We ran HSE06 on r²SCAN geometries on an O atom (neighbours Ga at 1.83 Å (which has 5 O), Zn at 2.03 Å (4 O), In at 2.14 Å (6 O), In at 2.25 Å (5 O); 3.19 Å from the defect) at an O vacancy (charge 0; the missing O was bonded to 2 In and 1 Ga; nearest metals Ga at 1.6 Å, In at 1.8 Å, In at 2.4 Å, Ga at 3.3 Å and Zn at 3.4 Å) in amorphous InGaZnO4 (cooled at 3 K/ps) (remark: such values missed their lab check; a learned potential made the glass) and found that its ¹⁷O quadrupole coupling constant (C_Q) is -2.72 MHz and its electric field gradient asymmetry parameter is 0.62.